{"compound": "FrYS2", "space_group": "R-3m", "method": "r2SCAN + spin-orbit coupling", "spin splitting ΔEVB [meV]": 0.00, "linear-in-k valence-band spin-splitting parameter [eV Å]": 0.00, "spin splitting of the conduction band [meV]": 0.00, "CB spin-splitting coefficient α [eV Å]": 0.00}